With r2SCAN on r2SCAN+rVV10 geometries, we obtain for intact adsorbed SiMe3(OH) on amorphous Al2O3 with a surface OH density of 7.2 nm⁻² (adsorbed at an areal density of 0.90/nm²) (remark: one small patch, and a learned potential made the glass; the surface is metastable, as it has a lower form) a change in the vacuum energy level from the adsorbate-free to the adsorbate-covered surface of -0.82 eV.
With r2SCAN on r2SCAN+rVV10 geometries, we obtain for reacted acetic acid (split into C2H3O2 (on Hf) and H (on O)) on amorphous HfO2 with 6.7 F per nm² (coverage 0.84 per nm²) (remark: one small patch, and a learned potential made the glass; the surface is metastable, as it has a lower form; other products may be lower) a change in the vacuum energy level from the adsorbate-free to the adsorbate-covered surface of -0.39 eV.
Calculations on intact adsorbed MoO2Cl2 on silicon (100) surface (2×1) whose dimers each carry one hydrogen atom and one NH2 group, with all the groups on the same side of the row (adsorbed at an areal density of 0.85/nm²) with r2SCAN on r2SCAN+rVV10 geometries (remark: at best metastable, as a reacted form is lower) yield a change in the vacuum energy level from the adsorbate-free to the adsorbate-covered surface of 1.16 eV.
With r2SCAN on r2SCAN+rVV10 geometries, we obtain for intact adsorbed HfF4 on dehydrated a-SiO2 (strained, exposed Si sites, 1.4 free OH nm⁻²) (adsorbed at an areal density of 0.69/nm²) (remark: one small patch, and a learned potential made the glass; the surface is metastable, as it has a lower form; partly dissociated, with a bond stretched by over 18%; at best metastable, as a reacted form is lower) a change in the vacuum energy level from the adsorbate-free to the adsorbate-covered surface of -0.03 eV.